crystal & symmetry & case & functional & remark & result \\
\hline
TiIr3 & P63/mmc & - & AM05 & - & N(E) within ~0.4 eV of E$_F$ 0.859 states/eV per atom \\
Ti$_3$VGe$_4$Si$_4$ & C2 & - & r2SCAN & - & N(E) within ~0.4 eV of E$_F$ 0.324 states/eV per atom \\
Hf3RhCo2Al3 & P31m & neutral Al-on-Co antisite, 27-atom cell & HSE06 & - & N(E) within ~0.4 eV of E$_F$ 0.388 states/eV per atom \\
Ti2Zr2MoC5 & R3m & neutral C vacancy (site 5 of 5), 40-atom cell & r2SCAN & doubtful: the average over energy may be far from the value at the Fermi level itself, and can even change the other way & N(E) within ~0.4 eV of E$_F$ 0.236 states/eV per atom \\
Co2NiPt7Pd2 & I4mm & - & HSE06 & - & N(E) within ~0.4 eV of E$_F$ 0.551 states/eV per atom; spin polarization near E$_F$ -26.73 %; largest local magnetic moment (spin contribution) 2.407 Bohr magnetons \\
Hf$_3$Ta$_2$Ge$_3$ & P6$_3$/mcm & substitutional Pb impurity at the Ge site, substituted fraction x = 1/12 & HSE06 & - & N(E) within ~0.4 eV of E$_F$ 0.412 states/eV per atom \\
Sc$_3$Ru$_2$Pt & P$\bar{3}$m1 & substitutional Ni impurity at the Pt site, substituted fraction x = 1/6 & HISS & - & N(E) within ~0.4 eV of E$_F$ 0.337 states/eV per atom \\
La$_{14}$YAl & P4/mmm & neutral missing La atom (site 2 of 5), cell size N$_{atoms}$ = 32 & PBEsol & - & N(E) within ~0.4 eV of E$_F$ 1.487 states/eV per atom \\
Ba2TaRuO6 & Fm-3m & - & PBEsol & - & N(E) within ~0.4 eV of E$_F$ 0.377 states/eV per atom; spin polarization near E$_F$ -37.88 %; largest local magnetic moment (spin contribution) 0.614 Bohr magnetons \\
purple plague (AuAl$_2$) & Fm$\bar{3}$m & substitutional Sn impurity at the Au site, Sn doping level: 12.5% & rev-vdW-DF2 & - & N(E) within ~0.4 eV of E$_F$ 0.250 states/eV per atom \\
PtCu$_3$ & C2/m & neutral missing Cu atom (site 3 of 3), cell size N$_{atoms}$ = 32 & HSE06 & - & N(E) within ~0.4 eV of E$_F$ 0.205 states/eV per atom \\
Ag$_4$Cu$_3$ & R3m & - & N12 & - & N(E) within ~0.4 eV of E$_F$ 0.261 states/eV per atom \\
LaCu2SnSb & Cmme & Zn substituting for Cu (5-fold site), 1 in 12 & SG4 & - & N(E) within ~0.4 eV of E$_F$ 0.266 states/eV per atom \\
BaPd$_2$Sb$_2$ & P4/nmm & - & PBEsol & doubtful: it relaxed to a cell whose proportions differ from the given one's by over 8% & N(E) within ~0.4 eV of E$_F$ 0.513 states/eV per atom \\
ZrAg2In & Fm-3m & neutral In vacancy, 32-atom cell & LDA & - & N(E) within ~0.4 eV of E$_F$ 0.399 states/eV per atom \\
BaTaRuAs$_2$ & I$\bar{4}$m2 & - & BEEF-vdW & - & N(E) within ~0.4 eV of E$_F$ 0.545 states/eV per atom \\
UFeSi & Pnma & - & PBEsol & - & N(E) within ~0.4 eV of E$_F$ 1.558 states/eV per atom \\
La2PdZnAs2O2 & P-4m2 & - & HSE06 & - & N(E) within ~0.4 eV of E$_F$ 0.314 states/eV per atom \\
VWGeSi$_3$ & P4mm & substitutional As impurity at the Ge site, substituted fraction x = 1/4 & HSE06 & - & N(E) within ~0.4 eV of E$_F$ 0.244 states/eV per atom \\
Ti3AlN2 & P63/mmc & neutral Al vacancy, 48-atom cell & PBEsol & - & N(E) within ~0.4 eV of E$_F$ 0.553 states/eV per atom \\
V$_3$CuAg & Fmm2 & - & r2SCAN & - & N(E) within ~0.4 eV of E$_F$ 0.780 states/eV per atom; enthalpy of mixing ΔH$_{mix}$ from the I4/mmm end members V$_3$Cu$_2$ and V$_3$Ag$_2$ 19.84 meV per atom \\
Mg2CeSi2 & P4/mmm & - & PBEsol & doubtful: the average over energy may be far from the value at the Fermi level itself, and can even change the other way & N(E) within ~0.4 eV of E$_F$ 1.815 states/eV per atom \\
SrSb$_2$ & P2$_1$/m & - & WC & - & N(E) within ~0.4 eV of E$_F$ 0.275 states/eV per atom \\
ScCoZn & P31m & substitutional Ir impurity at the Co site (next to 6 Sc and 3 Zn), substituted fraction x = 1/9 & LDA & - & N(E) within ~0.4 eV of E$_F$ 0.748 states/eV per atom \\